Simulation summary

In2Al2NAs3 (space group Amm2), neutral Va_As center (site 2 of 2), 32-atom cell by r²SCAN+SOC => density of states N(E) averaged over approximately EF ± 0.4 eV 0.083 states/eV per atom
Pt2AgSe3 (space group P-3m1) by PET-OMat-S+D3(BJ) (machine-learned potential) => compression modulus 75 GPa
Ta2Mn3Ge (space group P63/mmc) by PBEsol => density of states N(E) averaged over approximately EF ± 0.4 eV 0.980 states/eV per atom, near-EF spin polarization 49.10 %, maximum local spin moment 1.073 Bohr magnetons
RhCo2Pt (space group I-4m2) by r²SCAN-L => density of states N(E) averaged over approximately EF ± 0.2 eV 0.972 states/eV per atom, mean Fermi velocity ⟨vF⟩ 2.931 10⁵ m/s, near-EF spin polarization -48.40 %, maximum local spin moment 1.946 Bohr magnetons
V2PdAuNi8 (space group P-4m2) by PBEsol => volume per atom 11.6 Å³/atom
ordered Sn0.4Si0.1Ge0.5 (space group Cm), neutral Si_Ge center (site 3 of 5), 30-atom cell by PBEsol => density of states N(E) averaged over approximately EF ± 0.4 eV 0.100 states/eV per atom
LaMoO4 (space group C2/c) by PBEsol => volume per atom 13.3 Å³/atom
Ga5N2P2As(100) surface (space group Imm2), 5.5 Å film by HSE06 => theoretical E_gap 0.76 eV
MoN (space group P63/mmc), Hf_Mo center (site 1 of 2), 1 in 36 by r²SCAN => a-axis length 2.850 angstrom, c-axis lattice parameter 11.41 angstrom, ⟨dNN⟩ (dopant site, 6-fold coordination) 2.236 angstrom, relative change in mean atomic volume 0.456 %
SrLa2ZrO6 (space group R3), Ta substituting for Zr, 1 in 4 by HSE06 => ΔE_sub 2.98 eV
Ag4Al3(11-20) surface (space group R3m), 5.8 Å film by PBEsol (remark: doubtful) => density of states N(E) averaged over approximately EF ± 0.2 eV 0.292 states/eV per atom
IrNiSi4(11-20) surface (space group R-3m), 5.9 Å film by r²SCAN => surface energy per unit area 1.49 J/m^2
MoPt2(100) surface (space group Immm), 5.5 Å film by r²SCAN => work function Φ 5.05 eV
FeAl6Si2 (space group P-62m), (10-10) surface, 5.8 Å film by LDA => density of states N(E) averaged over approximately EF ± 0.2 eV 0.500 states/eV per atom, near-EF spin polarization -2.24 %, maximum local spin moment 0.129 Bohr magnetons
Zr3Ti2Zn (space group P4/mmm) by PET-MAD-S 1.6 (machine-learned potential) => lowest zone-center optical phonon frequency (negative if imaginary) 85.34 cm^-1
Ru2IrCo (space group P-6m2), Pt_Co center, 25% Pt by LDA => density of states N(E) averaged over approximately EF ± 0.4 eV 1.121 states/eV per atom, near-EF spin polarization 0.88 %, maximum local spin moment 0.712 Bohr magnetons